Calculations on polar o-Hf0.5Zr0.5O2 with 6.25% of the cations replaced by Y and 1.56% of the O sites left vacant as compensation (clamped to the polar phase's (001) plane at +1% biaxial strain, in its own lowest orientation, one quasi-random Hf15Zr15Y2O63 cell) with r²SCAN+rVV10 yield a Bader charge of Y (average) of 2.24 e, a Bader charge of Hf (average) of 2.73 e, a Bader charge of Zr (average) of 2.69 e and a Bader charge of O (average) of -1.36 e.

Calculations on the tetragonal P42/nmc phase of ZrO2 with 12.5% of its cations replaced by Y, one adjacent cation plane after another along the c axis of the polar phase, and 3.12% of its O atoms removed for charge neutrality (stress-free, Zr28Y4O62 cell) with r²SCAN+rVV10 yield a Bader charge of Y (average) of 2.26 e, a Bader charge of Zr (average) of 2.69 e and a Bader charge of O (average) of -1.36 e.